Calculated properties

Task: estimate the r2SCAN meta-GGA result for Ni2Sc2Si [C2/c, No. 15].
Answer: a 8.635 Å, b lattice parameter 5.060 Å, unit-cell parameter c 7.172 Å, volumetric mass density 5.137 g/cm^3, mean nearest-neighbor separation 2.472 Å and angle β between the conventional lattice vectors a and c 103.8 deg

Q: What does HSE06 hybrid DFT give for the (100) surface of Pt5Sn [C2/m] (4.2 Å film)?
A: The D(E) averaged from about 0.2 eV below to about 0.2 eV above EF is 0.695 states/eV per atom.

Q: What does HSE06 hybrid DFT give for a (001)-oriented SnS surface [P212121, No. 19] (13.9-Å-thick slab)?
A: The EA is 3.30 eV.
Measurements on SnS (Pnma) find an electron affinity of 3.65 eV (single crystal, 300 K, XPS and IPES).

Q: What does r2SCAN+rVV10 give for Ga at the In position (Ga_In) in ordered In0.25Al0.75As0.5Sb0.5 [Cm, No. 8] (1 out of 4) (remark: doubtful: it includes the strain energy of another functional's geometry)?
A: The substitutional energy is -0.11 eV.

Task: estimate the SCAN0 result for ZrAg3LiSe4 [P-43m, No. 215].
Answer: calculated bandgap 3.04 eV

Task: estimate the PET-OMat-S (machine-learned potential) result for the (001) surface of Ti2Ga [Cmcm] (4.5 Å film).
Answer: γ_surf 1.65 J m-2

Task: estimate the DFT-LDA result for the (010) surface of Sc2ZrCoCu2Al3 [Amm2] (5.7 Å film).
Answer: work function 3.42 eV

Q: What does WC give for Cd substituting for Al in Ni7Al [Fm-3m] (1 in 4)?
A: The D(E) averaged from about 0.4 eV below to about 0.4 eV above EF is 1.311 states/eV per atom, the spin polarization near the Fermi level is -38.95 %, the total spin moment per cell is 11.04 Bohr magnetons and the largest atomic spin magnetic moment is 0.482 Bohr magnetons.

Q: What does HSE06+D3(BJ) give for Nb at the Hf position (Nb_Hf) (4-fold site) in ordered Hf0.5Zr0.5S1.5Te0.5 [P2/m, No. 10] (1 out of 4)?
A: The calculated HOMO-LUMO gap is 0.000 eV.

Task: estimate the MS1 result for a neutral Ca-on-Sb antisite in Ca2Pt3Sb [R-3m] (24-atom cell, from the pure elements) (remark: doubtful: it includes the strain energy of another functional's geometry).
Answer: formation energy 1.84 eV

Q: What does HSE06 hybrid DFT give for an ultrathin sheet of CuB2C8N8?
A: The EA is 6.08 eV.

Q: What does HSE06 hybrid DFT give for S at the O position (S_O) (site 8 of 8) in ordered Hf0.5Ti0.5SiO4 [Pm, No. 6] (1 out of 32)?
A: The a is 4.430 Å, the b lattice parameter is 2.922 Å, the unit-cell parameter c is 9.069 Å, the average of the 3 shortest interatomic distances from the doping site is 2.231 Å and the change in cell volume per atom is 2.621 %.

Q: What does WC give for LaRhGe [C2/m] (remark: doubtful: it includes the strain energy of another functional's geometry)?
A: The heat of formation is -0.85 eV atom⁻¹.

Q: What does HSE06 hybrid DFT give for a (010)-oriented Sc6As5Se surface [C2/m, No. 12] (5.7-Å-thick slab)?
A: The work function is 3.95 eV.

Task: estimate the r2SCAN meta-GGA result for ordered BaZn2Si0.5Ge1.5O7 [Pm, No. 6].
Answer: volume 14.9 Å³/atom

Q: What does DFT-LDA give for ordered W0.5Mo0.5STe [Pmm2, No. 25]?
A: The calculated largest Eg near the Fermi energy is 0.608 eV and the calculated HOMO-LUMO gap is 0.608 eV.